* CdGa4P4S in R3m: the study of doping limits (r2SCAN, against HSE06's band edges) n-type dopability limit below the conduction-band minimum (CBM) 0.43 eV, p-type doping limit above the VBM 0.14 eV, larger of the doping-limit offsets E_C − E_lim(n) and E_lim(p) − E_V 0.43 eV